DFT results

r²SCAN+rVV10 predicts that monoclinic BF₇Pb₂ [Cm] has a volume per atom of 14.6 A^3/atom.

DFT-PBEsol gives the +2%-strained Cu/Co₁/Ni₃/Co₁/Rh₁/Zn₁ multilayer an energy cost of straining the magnet and cap of 1.18 J/m2.

Golden-rule ionisation rates on PBE orbitals with energies corrected to HSE06 gives 10 µm of 2H-GaN, doped to 6e15 cm⁻³ a hole impact-ionization threshold Eth of 4.49 eV.

DFT-PBEsol gives the Ir/Ni₁/Co₃/Cu₁/Ag₁ multilayer under −1.5% strain an energy cost of straining the magnet and cap of 2.43 J/m2.

PBEsol predicts that ZrO2: monoclinic ZrO2 with 1 N, 1 Ti and 1 H added, and 1 Zr removed, in charge state −2, structure c2516b has an energy difference ΔE with respect to the starting configuration of -2.70 eV.

DFT-r2SCAN predicts that orthorhombic K₂S₄Zn₃ [Ibam] has a net spin moment of 0.00 μB/atom.

DFT-HSE06 predicts that monoclinic sodium carbonate has a calculated Eg of 6.01 eV.

r²SCAN predicts that AlSb with a GaSb content of 50% and zinc doping of 10^17.6 cm⁻³, for a growth temperature of 500 °C and an anion share of 0.55 has a log10 p (cm^-3) of 17.53 and a supersaturation Δμ of -0.914 eV.

r²SCAN+rVV10 gives cubic LiMgPtSb(100) [F4̄3m] a surface energy of 0.73 J/m2.

r²SCAN+rVV10 predicts that tetragonal lanthanum oxyfluoride [P4/nmm] has a self-trapped hole (STH) binding energy of 0.66 eV, a depth of the hole polaron level of 1.95 eV and an energy barrier for small-polaron hopping of holes of 0.04 eV.

DFT-r2SCAN gives a neutral O monovacancy in B-tantalum pentoxide a ΔM_tot per vacancy of 0.00 μB.

DFT-r2SCAN predicts that orthorhombic Ca2Si [Pnma] has a ρ of 2.18 g/cm³, an energy relative to the most stable decomposition products of -43 meV/atom and a cohesive energy of the solid of 3.49 eV atom⁻¹. As measured, it has a density of 2.17 g/cm³ (PbCl2 type).

HSE06 configuration-coordinate curves, with band edges from PBE+U shifted to HSE06 gives the 8 nm Al₂Ga₁₇In₁₇N₃₆ film with Ca–P defect complexes an energy barrier for electron capture of 0.136 eV.

CCSD(T) embedded in MP2 gives CH3SeH on a Sn–Ge dimer of Si(100) at −1% strain a binding energy of the intact adsorbate of 0.711 eV, a ΔE‡ for H migration of 0.376 eV, a BE of the dissociated adsorbate of 2.25 eV and an energy released on dissociation of 1.54 eV.

DFT-r2SCAN predicts that MgCu4Sn-type MgNdNi₄ has an E_form of -0.27 eV atom⁻¹.

DFT-r2SCAN gives Rb4CdO3 [C2/m] a volume per atom of 24.3 A^3/atom.

DFT-r2SCAN gives tetragonal NNiPTh [P4/nmm] a net spin moment of 0.00 μB/atom.

PBEsol gives Si: the Si(001) surface with 1 N and 3 O added, structure 052b8c an energy difference ΔE with respect to the starting configuration of -3.25 eV.

DFT-r2SCAN gives orthorhombic lanthanum nitride [Imm2] a net spin moment of 0.00 μB/atom.

DFT-r2SCAN gives monoclinic NiRaSi [C2/m] an E_form of -0.42 eV atom⁻¹.

DFT-r2SCAN gives tetragonal Be₂Si₂Sm [I4/mmm] an E_form of -0.35 eV atom⁻¹.

DFT-r2SCAN predicts that Li5O2(OH) [P21] has a ρ of 1.94 g/cm³, an energy relative to the most stable decomposition products of 43 meV/atom and a cohesive energy of the solid of 3.91 eV atom⁻¹.

DFT-HSE06 predicts that tetragonal O₄PbSi [I4₁/amd] has a calculated Eg of 2.04 eV.

DFT-r2SCAN predicts that orthorhombic N₂S₂Tb₂Ti [Cmce] has a ρ of 6.75 g/cm³ and an energy relative to the most stable decomposition products of 13 meV/atom.